Simulation summary

compound	symmetry	case	theory	result	experiment
Zn₂SeTe	P3m1	-	HSEsol	computed minimum vertical band gap 1.406 eV	ZnSe0.5Te0.5 (alloy, F-43m): band gap = 2.3 eV
La₂ZnGe₃Si₃	Amm2	-	SevenNet-0 (machine-learned potential)	lowest ω_opt(Γ) (< 0 if imaginary) -104.0 cm^-1	-
Sr₂HfPbO₆	P4/mmm	-	MACE-MPA-0 (machine-learned potential)	formation energy -2.63 eV/atom	-
RuNi3Si8	R-3m	-	GFN1-xTB (tight binding)	mean atomic volume 15.2 Å³/atom	-
Mg₄SnSiO₈	P3m1	-	DFT-PBE	hole effective mass mh* harmonically averaged over directions 3.353 m_0	-
KMnTiF₇	Cmcm	-	PBE+U	unit-cell parameter a 6.548 Å; b-axis lattice constant 10.72 Å; c 8.108 Å	-
In₃GaN₄	P3m1	ε_biax = +1% in the (0001) plane	GFN1-xTB (tight binding)	mean atomic volume 16.3 Å³/atom	-
S	P3121	-	DFT-PBEsol	electron effective mass 1.44 m_0	-